In5 Lu3 in Cmmm; r²SCAN; mass density: 9.411 g/cm^3; average nearest-neighbour interatomic distance: 3.158 Å; length of lattice vector a: 9.051 Å; lattice parameter b: 9.224 Å; unit cell dimension c: 4.645 Å; average distance from the Lu site to its 12 nearest neighbors: 3.257 Å